Computed values

DFT-r2SCAN predicts that monoclinic In₂NiCa₂ in C2/m has an interband ε2 (3 eV) of 6.5 and an interband ε2 (5 eV) of 4.3. DFT-r2SCAN predicts that hexagonal RuZr₆Se₂ in P6̄2m has an interband ε2 (0.5 eV) of 52, an interband ε2 (0.75 eV) of 53, an interband ε2 (1 eV) of 42, an interband ε2 (1.25 eV) of 34, an interband ε2 (1.5 eV) of 36 and an interband ε2 (2 eV) of 25. DFT-r2SCAN predicts that tetragonal PdMo₂V₃ in P4/mmm has an interband ε2 (3 eV) of 23 and an interband ε2 (5 eV) of 14. DFT-r2SCAN gives Cu3SiSe4 in I-42m an interband ε2 (0.5 eV) of 24, an interband ε2 (0.75 eV) of 7.1, an interband ε2 (1 eV) of 3.5, an interband ε2 (1.25 eV) of 1.5, an interband ε2 (1.5 eV) of 1.0 and an interband ε2 (2 eV) of 0.41. DFT-r2SCAN gives PdPt6Cu in P4/mmm an interband ε2 (0.5 eV) of 199, an interband ε2 (0.75 eV) of 98, an interband ε2 (1 eV) of 53, an interband ε2 (1.25 eV) of 38, an interband ε2 (1.5 eV) of 30 and an interband ε2 (2 eV) of 21. DFT-r2SCAN predicts that orthorhombic Bi₂Zr₃Te in Cmcm has an interband ε2 (3 eV) of 15 and an interband ε2 (5 eV) of 13. DFT-r2SCAN gives Dy2Pd2Pb in P4/mbm an interband ε2 (0.5 eV) of 48, an interband ε2 (0.75 eV) of 46, an interband ε2 (1 eV) of 40, an interband ε2 (1.25 eV) of 23, an interband ε2 (1.5 eV) of 18 and an interband ε2 (2 eV) of 17. DFT-r2SCAN gives monoclinic PtMg₂Si₂ in C2/m an interband ε2 (3 eV) of 18 and an interband ε2 (5 eV) of 7.4. DFT-r2SCAN predicts that orthorhombic NiLaSi₂ in Cmcm has an interband ε2 (0.5 eV) of 37, an interband ε2 (0.75 eV) of 20, an interband ε2 (1 eV) of 20, an interband ε2 (1.25 eV) of 20, an interband ε2 (1.5 eV) of 19 and an interband ε2 (2 eV) of 16. DFT-r2SCAN predicts that Pd8GeBi2 in C2/m has an interband ε2 (0.5 eV) of 90, an interband ε2 (0.75 eV) of 62, an interband ε2 (1 eV) of 45, an interband ε2 (1.25 eV) of 31, an interband ε2 (1.5 eV) of 26 and an interband ε2 (2 eV) of 18. DFT-r2SCAN predicts that tetragonal BiCuNi in P4/nmm has an interband ε2 (0.5 eV) of 51, an interband ε2 (0.75 eV) of 40, an interband ε2 (1 eV) of 30, an interband ε2 (1.25 eV) of 26, an interband ε2 (1.5 eV) of 23 and an interband ε2 (2 eV) of 23. DFT-r2SCAN predicts that AlMo₂ScC₂ MAX phase has an interband ε2 (3 eV) of 16 and an interband ε2 (5 eV) of 13. DFT-r2SCAN predicts that Y3Au2Al3 in P-62m has an interband ε2 (3 eV) of 9.8 and an interband ε2 (5 eV) of 5.8. DFT-r2SCAN gives tetragonal CuNi₄La₂As₃ in P4̄m2 an interband ε2 (3 eV) of 9.6 and an interband ε2 (5 eV) of 7.8. DFT-r2SCAN gives PdAuSi in F-43m an interband ε2 (0.5 eV) of 47, an interband ε2 (0.75 eV) of 12, an interband ε2 (1 eV) of 5.1, an interband ε2 (1.25 eV) of 2.9, an interband ε2 (1.5 eV) of 1.9 and an interband ε2 (2 eV) of 1.8. DFT-r2SCAN gives cubic AuLi₂Ge in F4̄3m an interband ε2 (0.5 eV) of 13, an interband ε2 (0.75 eV) of 10, an interband ε2 (1 eV) of 18, an interband ε2 (1.25 eV) of 7.3, an interband ε2 (1.5 eV) of 3.9 and an interband ε2 (2 eV) of 1.8. DFT-r2SCAN gives monoclinic Zn₂Au₃Ca₂ in C2/m an interband ε2 (3 eV) of 5.0 and an interband ε2 (5 eV) of 5.0. DFT-r2SCAN predicts that Sc2ZrSnN in P4/mmm has an interband ε2 (0.5 eV) of 19, an interband ε2 (0.75 eV) of 25, an interband ε2 (1 eV) of 25, an interband ε2 (1.25 eV) of 26, an interband ε2 (1.5 eV) of 23 and an interband ε2 (2 eV) of 12. DFT-r2SCAN gives ScTiPdPt in F-43m an interband ε2 (0.5 eV) of 103, an interband ε2 (0.75 eV) of 37, an interband ε2 (1 eV) of 24, an interband ε2 (1.25 eV) of 20, an interband ε2 (1.5 eV) of 16 and an interband ε2 (2 eV) of 6.7. DFT-r2SCAN gives La2NiSiN in P21/m an interband ε2 (0.5 eV) of 39, an interband ε2 (0.75 eV) of 32, an interband ε2 (1 eV) of 16, an interband ε2 (1.25 eV) of 11, an interband ε2 (1.5 eV) of 12 and an interband ε2 (2 eV) of 9.7. DFT-r2SCAN gives monoclinic In₂CuPd₈ in C2/m an interband ε2 (0.5 eV) of 66, an interband ε2 (0.75 eV) of 59, an interband ε2 (1 eV) of 39, an interband ε2 (1.25 eV) of 29, an interband ε2 (1.5 eV) of 25 and an interband ε2 (2 eV) of 17. DFT-r2SCAN predicts that tetragonal Y₂CaGe₂ in P4/mbm has an interband ε2 (0.5 eV) of 15, an interband ε2 (0.75 eV) of 13, an interband ε2 (1 eV) of 16, an interband ε2 (1.25 eV) of 15, an interband ε2 (1.5 eV) of 20 and an interband ε2 (2 eV) of 18. DFT-r2SCAN predicts that cubic Zn₆PdIrBa₂ in Fm3̄m has an interband ε2 (0.5 eV) of 5.3, an interband ε2 (0.75 eV) of 15, an interband ε2 (1 eV) of 12, an interband ε2 (1.25 eV) of 4.3, an interband ε2 (1.5 eV) of 3.7 and an interband ε2 (2 eV) of 9.7. DFT-r2SCAN gives orthorhombic GaLa₂Ge₃ in Pmm2 an interband ε2 (0.5 eV) of 69, an interband ε2 (0.75 eV) of 51, an interband ε2 (1 eV) of 47, an interband ε2 (1.25 eV) of 41, an interband ε2 (1.5 eV) of 30 and an interband ε2 (2 eV) of 16. DFT-r2SCAN predicts that tetragonal Zn₄BaGe₃ in P4/mmm has an interband ε2 (0.5 eV) of 65, an interband ε2 (0.75 eV) of 26, an interband ε2 (1 eV) of 19, an interband ε2 (1.25 eV) of 27, an interband ε2 (1.5 eV) of 31 and an interband ε2 (2 eV) of 22. DFT-r2SCAN gives orthorhombic ordered NbNiGe₀.₅Si₀.₅ in Pmc2₁ an interband ε2 (0.5 eV) of 63, an interband ε2 (0.75 eV) of 32, an interband ε2 (1 eV) of 25, an interband ε2 (1.25 eV) of 26, an interband ε2 (1.5 eV) of 26 and an interband ε2 (2 eV) of 22. DFT-r2SCAN gives monoclinic Nb₂Ta₉ in C2/m an interband ε2 (0.5 eV) of 23, an interband ε2 (0.75 eV) of 8.8, an interband ε2 (1 eV) of 7.3, an interband ε2 (1.25 eV) of 8.1, an interband ε2 (1.5 eV) of 7.8 and an interband ε2 (2 eV) of 6.7. DFT-r2SCAN gives orthorhombic WNbTa₂B₄ in Amm2 an interband ε2 (0.5 eV) of 47, an interband ε2 (0.75 eV) of 33, an interband ε2 (1 eV) of 28, an interband ε2 (1.25 eV) of 27, an interband ε2 (1.5 eV) of 28 and an interband ε2 (2 eV) of 21. DFT-r2SCAN gives hexagonal SnPd₂Sb in P6̄m2 an interband ε2 (3 eV) of 8.5 and an interband ε2 (5 eV) of 6.1. DFT-r2SCAN gives tetragonal GaZn₃Cu₁₂ in P4/mmm an interband ε2 (3 eV) of 8.6 and an interband ε2 (5 eV) of 6.2. DFT-r2SCAN predicts that tetragonal ordered SrIn₁.₅Ga₂Al₀.₅ in P4̄m2 has an interband ε2 (0.5 eV) of 48, an interband ε2 (0.75 eV) of 25, an interband ε2 (1 eV) of 18, an interband ε2 (1.25 eV) of 19, an interband ε2 (1.5 eV) of 28 and an interband ε2 (2 eV) of 29. DFT-r2SCAN predicts that monoclinic Pt₂Sb in C2/m has an interband ε2 (0.5 eV) of 94, an interband ε2 (0.75 eV) of 60, an interband ε2 (1 eV) of 39, an interband ε2 (1.25 eV) of 31, an interband ε2 (1.5 eV) of 26 and an interband ε2 (2 eV) of 21.